| Crystal | Space group | System | Theory | Remark | log10 of the vacancy-to-host-atom ratio at which half of the fluorine is trapped at 100 °C | log10 of the vacancy-to-host-atom ratio at which half of the fluorine is trapped at 400 °C | log10 of the vacancy-to-host-atom ratio at which half of the fluorine is trapped at 800 °C |
|---|---|---|---|---|---|---|---|
| cubic AuAl$_{2}$ | Fm$\bar{3}$m, no. 225 | F bound to the Au vacancy | PBEsol on rescaled r2SCAN geometries | not checked against measurements | -24.5 | -13.7 | -8.6 |
| cubic Ta | Im$\bar{3}$m, no. 229 | vacancy-trapped fluorine | RPBE on rescaled r2SCAN geometries | not checked against measurements | -26.9 | -15.1 | -9.6 |
| TaSi2 | P6222 | F trapped at a vacancy of Ta | DFT-r2SCAN | not checked against measurements | -33.2 | -18.8 | -12.1 |
| cubic CoAl | Pm$\bar{3}$m, no. 221 | F bound to the Co vacancy | PBEsol on rescaled r2SCAN geometries | not checked against measurements; run without spin, though r2SCAN would give the crystal moments | -37.5 | -21.2 | -13.7 |
| RhAl | Pm-3m | F trapped at a vacancy of Al | DFT-r2SCAN | not checked against measurements | -21.3 | -12.2 | -8.0 |
| cubic ScAl | Pm$\bar{3}$m, no. 221 | F bound to the Al vacancy | PBEsol on rescaled r2SCAN geometries | not checked against measurements | -17.5 | -9.8 | -6.2 |
| cubic Mo | Im$\bar{3}$m, no. 229 | vacancy-trapped fluorine | DFT-r2SCAN | not checked against measurements | -47.9 | -26.9 | -17.2 |
| cubic Ni$_{3}$Al | Pm$\bar{3}$m, no. 221 | F bound to the Al vacancy | PBEsol on rescaled r2SCAN geometries | not checked against measurements; run without spin, though r2SCAN would give the crystal moments | -39.6 | -23.0 | -15.3 |